Calculated properties

Crystal	Symmetry	Case	Method	Remark	Defect level E(+2/0) − Ev, (001) biaxial strain of -2% [eV]
hexagonal La2O3	P-3m1	Y on La's site next to interstitial O, in its lowest form at each charge	HSE06 hybrid DFT	it may have changed its form; not checked against measurements	0.918